With HSE06, we obtain for CrNi4 (#87) a softest optical mode frequency at q = 0 (negative if unstable) of 185.6 cm^-1.
Calculations on Ti3Mo (#71) with PBEsol yield a volume of 16 Å³ per atom.
With PBEsol, we obtain for SrCaZnGa (F-43m) (remark: doubtful) an average Fermi velocity of 5.679 10⁵ m/s.
With PBEsol, we obtain for Cu2AuIn2 (#156) (on the lattice of Ni2AuIn2) an average DOS within approximately ±0.2 eV of the Fermi level of 0.244 states/eV per atom, an isotropically averaged Drude plasma energy of 7.013 eV, a ħω_p,ab of 7.509 eV, an ωp ∥ c of 5.899 eV, a directionally averaged resistivity–mean free path product of 11.63 10⁻¹⁶ Ω m² and an in-plane ρ0 × λ (⊥ c) of 10.50 10⁻¹⁶ Ω m².
Calculations on V2SiO5 (I41/amd) with PBEsol yield an E_f of -2.5 eV atom⁻¹.
Calculations on Hf2Sn (I4/mmm) with PBEsol yield a softest optical mode frequency at q = 0 (negative if unstable) of 145.8 cm^-1, a basal-plane ρe-ph at 300 K of 53.90 μΩ·cm, a c-axis electron-phonon resistivity at 300 K of 25.42 μΩ·cm, a λ of 0.285 and an electronic MFP λe (T = 300 K) of 9.457 nm.
With PBEsol, we obtain for NiCuAs (#216) (remark: doubtful) a ρ(300 K) of 29 μΩ·cm.
With rMS-RPBEl, we obtain for SrNiRuGe2 (#119) (+1.5% biaxial strain in the (001) plane) a volume of 19 Å³ per atom.
With rVV10, we obtain for PdNb2S4Se2 (#12) a volume of 21 Å³ per atom.
With MACE-MPA-0 (machine-learned potential), we obtain for ordered NiGa0.5Al0.5 (#194) an E_f of -0.5 eV atom⁻¹.
Calculations on Ti2Zr2BiSb (#63) with HSE06 yield an E_f of -0.4 eV atom⁻¹.
With PET-OMat-S (machine-learned potential), we obtain for V2Nb3N5 (#187) an E_f of -1.1 eV atom⁻¹.
Calculations on Pt3Sn2Pb (#155) with r2SCAN yield a volumetric mass density of 13.61 g/cm³, a ⟨dNN⟩ of 2.734 Å, an a-axis length of 7.270 Å, a unit-cell edge length c of 16.47 Å, an average distance d_avg from Sn to the 6 nearest atoms of 2.762 Å and an average distance d_avg from Pb to the 6 nearest atoms of 2.834 Å.
With MS-PBEl, we obtain for W2Ni (#140) a volume of 14 Å³ per atom.
With r2SCAN, we obtain for LaLuV2O8 (#119) an a-axis length of 7.247 Å, a unit-cell edge length c of 6.376 Å, a volumetric mass density of 5.392 g/cm³, a ⟨dNN⟩ of 1.819 Å, a shortest center-to-vertex distance in the La coordination polyhedron of 2.396 Å and a distance from La to its farthest first-shell neighbor of 2.539 Å.
With PBEsol, we obtain for silver indium telluride (#121) an isotropic shear modulus μ (Hill approximation) of 5.53 GPa, a Young's modulus (Voigt–Reuss–Hill average) of 14.98 GPa, an elastic constant C11 of 34.13 GPa, an elastic constant C12 of 29.23 GPa, an elastic constant C13 of 7.54 GPa and an elastic constant C33 of 17.96 GPa.